Calculated properties

We ran r2SCAN meta-GGA on calcium manganese nitride (Ca₃MnN₃) [R-3] and found that its crystallographic density Dx is 3.29 g/cm^3, its energy above the lowest-energy combination of other phases is 30 meV atom⁻¹, its atomization energy per atom is 4.42 eV atom⁻¹ and its density of states at the Fermi energy is 0.03 per eV per atom.
When ζ-V₂O₅ is calculated with r²SCAN+D4, the crystallographic density Dx is 3.51 g/cm^3. In the lab, V2O5 (rhombic, Pmmn) shows a density of 3.357 g/cm³ (291 K).
We ran r2SCAN meta-GGA on MnFeGe [Pnma] and found that its crystallographic density Dx is 7.62 g/cm^3, its energy above the lowest-energy combination of other phases is -11 meV atom⁻¹, its atomization energy per atom is 4.08 eV atom⁻¹ and its density of states at the Fermi energy is 0.31 per eV per atom.
We ran r2SCAN meta-GGA on In17NbMo2TcO36 [P1] and found that its crystallographic density Dx is 6.92 g/cm^3, its energy above the lowest-energy combination of other phases is 46 meV atom⁻¹ and its atomization energy per atom is 4.83 eV atom⁻¹.
We ran r2SCAN meta-GGA on yttrium iridium oxide (YIr₂O₆) [C2/m] and found that its crystallographic density Dx is 8.49 g/cm^3, its atomization energy per atom is 5.59 eV atom⁻¹ and its density of states at the Fermi energy is 0.365 per eV per atom.
We ran r²SCAN+rVV10 on the Pd-Ag compound PdAg₂ [I4/mmm] and found that its crystallographic density Dx is 11.09 g/cm^3, its energy above the lowest-energy combination of other phases is 13 meV atom⁻¹, its atomization energy per atom is 3.66 eV atom⁻¹ and its density of states at the Fermi energy is 0.34 per eV per atom.
We ran HSE06 hybrid DFT on TbCuSeS [P2₁/c] and found that its crystallographic density Dx is 6.99 g/cm^3 and its energy above the lowest-energy combination of other phases is -6 meV atom⁻¹.
We ran r²SCAN+rVV10 on Li₈Ge₂TeSe₇ [P2₁/m] and found that its crystallographic density Dx is 3.68 g/cm^3, its energy above the lowest-energy combination of other phases is 19 meV atom⁻¹ and its atomization energy per atom is 3.40 eV atom⁻¹.
When the Nb-Mo-Al compound NbMoAl₆ [Cmmm] is calculated with r2SCAN meta-GGA, the crystallographic density Dx is 4.76 g/cm^3, the energy above the lowest-energy combination of other phases is 28 meV atom⁻¹, the atomization energy per atom is 4.59 eV atom⁻¹ and the density of states at the Fermi energy is 0.35 per eV per atom.
We ran r2SCAN meta-GGA on nickel zinc aluminum germanide (Ni₄Zn₂AlGe) [P4/mmm] and found that its crystallographic density Dx is 8.24 g/cm^3, its energy above the lowest-energy combination of other phases is 21 meV atom⁻¹, its atomization energy per atom is 3.95 eV atom⁻¹ and its density of states at the Fermi energy is 0.48 per eV per atom.
We ran r²SCAN+rVV10 on lithium cadmium indium sulfide (LiCd₃InS₅) [Pm] and found that its crystallographic density Dx is 4.30 g/cm^3, its energy above the lowest-energy combination of other phases is 83 meV atom⁻¹ and its atomization energy per atom is 3.20 eV atom⁻¹.
We ran r²SCAN+rVV10 on strontium calcium hafnium oxide (SrCaHf₂O₆) [P4₂/nmc] and found that its crystallographic density Dx is 7.35 g/cm^3, its energy above the lowest-energy combination of other phases is 8 meV atom⁻¹ and its atomization energy per atom is 7.17 eV atom⁻¹.
When lanthanum protactinium oxide (La₃PaO₇) [Cmcm] is calculated with r²SCAN+rVV10, the crystallographic density Dx is 7.05 g/cm^3, the energy above the lowest-energy combination of other phases is 20 meV atom⁻¹ and the atomization energy per atom is 7.47 eV atom⁻¹.
When the V-Ru-Ir compound VRu₃Ir₂ [Cmcm] is calculated with r2SCAN meta-GGA, the crystallographic density Dx is 15.03 g/cm^3, the energy above the lowest-energy combination of other phases is 2 meV atom⁻¹, the atomization energy per atom is 6.59 eV atom⁻¹ and the density of states at the Fermi energy is 0.65 per eV per atom.
We ran r²SCAN+rVV10 on indium titanium telluride (InTiTe₂) [R-3m] and found that its crystallographic density Dx is 6.30 g/cm^3, its energy above the lowest-energy combination of other phases is 84 meV atom⁻¹, its atomization energy per atom is 3.72 eV atom⁻¹ and its density of states at the Fermi energy is 0.12 per eV per atom.
We ran r²SCAN+U+rVV10 on MnH₄P₂O₆ [C2/c] and found that its crystallographic density Dx is 2.65 g/cm^3 and its energy above the lowest-energy combination of other phases is 16 meV atom⁻¹.
When MgV₂O₆·2H₂O [C2/m] is calculated with r²SCAN+rVV10, the crystallographic density Dx is 2.99 g/cm^3, the energy above the lowest-energy combination of other phases is 16 meV atom⁻¹ and the atomization energy per atom is 4.96 eV atom⁻¹.
We ran r2SCAN meta-GGA on the Nb-Ni-In compound NbNi₄In [P4/nmm] and found that its crystallographic density Dx is 8.55 g/cm^3, its energy above the lowest-energy combination of other phases is 142 meV atom⁻¹, its atomization energy per atom is 4.69 eV atom⁻¹ and its density of states at the Fermi energy is 0.61 per eV per atom.
When the Ta-W-Mo compound TaW₂Mo [C2/m] is calculated with r2SCAN meta-GGA, the crystallographic density Dx is 16.43 g/cm^3, the energy above the lowest-energy combination of other phases is 18 meV atom⁻¹, the atomization energy per atom is 7.49 eV atom⁻¹ and the density of states at the Fermi energy is 0.33 per eV per atom.
We ran r2SCAN meta-GGA on barium bismuth oxide (BaBiO₃) [R3] and found that its crystallographic density Dx is 7.21 g/cm^3, its energy above the lowest-energy combination of other phases is 91 meV atom⁻¹ and its atomization energy per atom is 4.47 eV atom⁻¹. Measurements on BaBiO3 (orthorhombic) find a density of 7.88 g/cm³.
We ran r2SCAN meta-GGA on sodium molybdenum oxide (Na₂Mo₂O₇) [C2/m] and found that its crystallographic density Dx is 3.36 g/cm^3 and its atomization energy per atom is 5.21 eV atom⁻¹. Experimentally, Na2Mo2O7 (orthorhombic, Cmce) has a density of 3.53 g/cm³.
When magnesium tantalum nitride (MgTa₂N₃) [P6₃/mcm] is calculated with r2SCAN meta-GGA, the crystallographic density Dx is 11.60 g/cm^3, the energy above the lowest-energy combination of other phases is -64 meV atom⁻¹ and the atomization energy per atom is 6.74 eV atom⁻¹.
We ran rev-vdW-DF2 on gallium sulfide (GaS) [R3m] and found that its crystallographic density Dx is 3.86 g/cm^3 and its energy above the lowest-energy combination of other phases is -91 meV atom⁻¹. Experiment gives GaS (hexagonal (lamellar), P63/mmc) a density of 3.86 g/cm³.
When SiN [Pnnm] is calculated with r2SCAN meta-GGA, the crystallographic density Dx is 2.80 g/cm^3, the energy above the lowest-energy combination of other phases is 142 meV atom⁻¹ and the atomization energy per atom is 5.71 eV atom⁻¹. Experimentally, SiN (phase not stated) has a density of 3.17 g/cm³ (silicocyanogen, (Si2N2)x).
When lead bismuth vanadium oxide (PbBiVO₅) [P-1] is calculated with r2SCAN meta-GGA, the crystallographic density Dx is 7.12 g/cm^3, the energy above the lowest-energy combination of other phases is -4 meV atom⁻¹ and the atomization energy per atom is 4.94 eV atom⁻¹.
When cesium vanadium selenide (Cs₃VSe₄) [Pnma] is calculated with r²SCAN+rVV10, the crystallographic density Dx is 4.29 g/cm^3, the energy above the lowest-energy combination of other phases is -71 meV atom⁻¹ and the atomization energy per atom is 3.58 eV atom⁻¹.
When the Co-Ni compound CoNi₂ [Cmcm] is calculated with r2SCAN meta-GGA, the crystallographic density Dx is 9.23 g/cm^3, the energy above the lowest-energy combination of other phases is 13 meV atom⁻¹, the atomization energy per atom is 4.68 eV atom⁻¹ and the density of states at the Fermi energy is 0.84 per eV per atom.
We ran DFT (PBEsol) on titanium cadmium nitride (Ti₂CdN) [P-3m1] and found that its crystallographic density Dx is 6.60 g/cm^3, its energy above the lowest-energy combination of other phases is 23 meV atom⁻¹ and its density of states at the Fermi energy is 0.79 per eV per atom.
When palladium selenide (Pd₂₉Se₄) [P4mm] is calculated with DFT-LDA, the crystallographic density Dx is 10.99 g/cm^3, the energy above the lowest-energy combination of other phases is 29 meV atom⁻¹ and the density of states at the Fermi energy is 1.70 per eV per atom.
When Ni₉Pt₄SiTe₂₅ [P3] is calculated with r2SCAN meta-GGA, the crystallographic density Dx is 8.01 g/cm^3, the energy above the lowest-energy combination of other phases is 33 meV atom⁻¹, the atomization energy per atom is 3.50 eV atom⁻¹ and the density of states at the Fermi energy is 0.43 per eV per atom.
We ran r²SCAN+U+rVV10 on yttrium nickel oxide (Y₂Ni₂O₇) [Fd-3m] and found that its crystallographic density Dx is 5.77 g/cm^3 and its energy above the lowest-energy combination of other phases is 72 meV atom⁻¹.
We ran r2SCAN meta-GGA on the Ba-Ir-Al compound BaIrAl₂ [Cmcm] and found that its crystallographic density Dx is 6.64 g/cm^3, its energy above the lowest-energy combination of other phases is -14 meV atom⁻¹, its atomization energy per atom is 4.77 eV atom⁻¹ and its density of states at the Fermi energy is 0.40 per eV per atom.